First-principles data

[DFT-PBEsol] wurtzite-stannite Cu2HgSiS4, Ge substituting for Hg (GeHg), 1/4 substitution: substitutional energy = 0.43 eV
[MACE-MPA-0 (machine-learned potential)] β-Ge3N4 (P63/m), Cu substituting for Ge, 1 in 18: substitutional energy = 4.10 eV
[MACE-MPA-0+D3(BJ) (machine-learned potential)] AlBNP (Pmc2_1, No. 26), C substituting for N (CN), 1/8 substitution: substitutional energy = 2.23 eV
[DFT-r2SCAN] KDP-type H6AsNO4, Sn substituting for As (SnAs), 1/4 substitution (remark: doubtful: the cell's symmetry or starting geometry may have kept it from a lower structure): substitutional energy = 2.13 eV
[optB88-vdW] MgYCu (Pbcm, No. 57), In substituting for Mg (InMg), 1/8 substitution (remark: doubtful: it includes the strain energy of another functional's geometry): substitutional energy = -0.66 eV
[DFT-HSE06] ordered Ge1.5Si3.5C (Cm, No. 8), B substituting for C (BC) (next to 2 Ge and 2 Si), 1/6 substitution (remark: doubtful: it includes the strain energy of another functional's geometry): substitutional energy = -0.45 eV
[DFT-PBEsol] In3P2As (P-4m2, No. 115), Fe substituting for In (FeIn) (site 2 of 3), 1/24 substitution (remark: doubtful): substitutional energy = 1.62 eV
[PET-OMat-S (machine-learned potential)] AuZnGe (F-43m, No. 216), Mg substituting for Zn (MgZn), 1/8 substitution: substitutional energy = -0.68 eV
[DFT-HSE06] HfGe5N8 (R-3m, No. 166), P substituting for N (PN) (next to 4 Ge), 1/16 substitution (remark: doubtful: it includes the strain energy of another functional's geometry): substitutional energy = 2.18 eV
[LAK] Y2IrNi3As4 (P-4m2, No. 115), Pb substituting for As (PbAs) (site 1 of 3), 1/16 substitution (remark: doubtful: it includes the strain energy of another functional's geometry): substitutional energy = 2.12 eV
[DFT-HSE06] BaPtSi3 (I4mm, No. 107), Ag substituting for Pt (AgPt), 1/5 substitution (remark: doubtful: it includes the strain energy of another functional's geometry): substitutional energy = 2.36 eV
[DFT-r2SCAN] Li2ZnSi (P-3m1, No. 164), Al substituting for Zn (AlZn), 1/18 substitution (remark: doubtful): substitutional energy = 0.29 eV